Simulation summary

tetragonal GeFe2O4 in I41/amd, no. 141, Al-for-Ge substitution, substituted fraction x = 1/4 by DFT-LDA → lattice constant a 5.826 Å, lattice constant c 8.239 Å, mean distance from the doped site to its 4 nearest neighbours 1.770 Å, change in volume per atom -0.758 %
Fe3CoNi8 in Pmmm, Al substituting for Ni (site 2 of 5), 12.5% Al by DFT (PBEsol) → lattice constant a 3.521 Å, lattice constant b 3.568 Å, lattice constant c 10.33 Å, mean distance from the doped site to its 12 nearest neighbours 2.500 Å, change in volume per atom 2.312 %
β-tin Si by DFT (PBEsol) → lattice constant a 4.787 Å, lattice constant c 2.635 Å
monoclinic ordered Sn0.25Si0.75O2 in C2, no. 5 by DFT (r2SCAN) → lattice constant a 7.153 Å, lattice constant b 7.101 Å, lattice constant c 7.158 Å, density 3.023 g/cm³, mean distance to the nearest neighbour 1.643 Å, β of the conventional cell 90.28 °